Simulation summary

r²SCAN gives NaS (Fm-3m) (remark: doubtful: it includes the strain energy of another functional's geometry) an energy per atom referenced to the P63/mmc structure of 602.2 meV per atom.
rev-vdW-DF2 predicts that zinc-blende BN has an energy per atom referenced to the P63/mmc structure of -7.43 meV per atom.
GGA-PBEsol predicts that Hf<sub>2</sub>N<sub>2</sub>S (Immm) has an energy per atom referenced to the P63/mmc structure of 71.64 meV per atom.
DFT-LDA predicts that MgZn (Pm-3m) (remark: doubtful: it includes the strain energy of another functional's geometry) has an energy per atom referenced to the P63/mmc structure of 16.25 meV per atom.
DFT-LDA predicts that B3 HfN (remark: doubtful: it includes the strain energy of another functional's geometry) has an energy per atom referenced to the P63/mmc structure of 350.4 meV per atom.
GGA-PBE gives C (R-3m) (started as R-3m (form 1)) (remark: doubtful: it includes the strain energy of another functional's geometry) an energy per atom referenced to the P63/mmc structure of -0.49 meV per atom.
DFT-LDA gives InS (P6<sub>3</sub>/mmc) (started as NiAs type) (remark: doubtful: it includes the strain energy of another functional's geometry) an energy per atom referenced to the P63/mmc structure of 109.0 meV per atom.
GGA-PBEsol predicts that Cs2Te (Fdd2) has an energy per atom referenced to the P63/mmc structure of 33.72 meV per atom.